Calculated properties

Ni8Pt (Immm, no. 71) was studied in r²SCAN, where its largest atomic moment equals 0.89 μB, its magnetisation equals 0.75 T, its size of the spin polarisation at Fermi level equals 76 % and its lead of parallel spins over the best other order equals 59 meV per magnetic atom.
Within phonons alone in r2SCAN, at 300 K, NbGaSi (Cmcm, no. 63) (spin-orbit: if heavy) is found to have a phonon-limited resistivity at 300 K of 17.07 μΩ cm and a mean free path of electrons at 300 K in r2SCAN, with any correction for spin-orbit coupling of 15.2 nm.
HgSe2 (P3_121, no. 152) (temperature: 300) was studied in derived from AMSET without the carriers' screening of phonons (r2SCAN's bands fitted to HSE06's, with spin-orbit coupling), and from the phonons' Boltzmann equation (r2SCAN+rVV10), where its peak figure of merit with electrons at 600 K for the lattice scaled from 300 K equals 1.20.
Within r2SCAN+U, the (10-1) facet of Bi2MnTiO6 (P2_1, no. 4) is found to have an ionization energy of 4.55 eV.